Q: What does HISS give for interstitial Si near the interface of Si4O5N2 on Si(001) (1.6 Å into the Si from interface 1, bonded to 1 N + 1 O + 1 Si at charge +2, bonded to 2 Si at charge -1) (remark: one site in one model; one charge is only metastable; the defect moves or rebonds away from this site; its depth differs with its charge; the same calculation in HSE06 missed its lab check)?
A: The E$_{t}$ − E$_{v}$ (+2/0), Si is -0.08 eV and the E$_{t}$ − E$_{v}$ (0/-1), Si is 2.44 eV.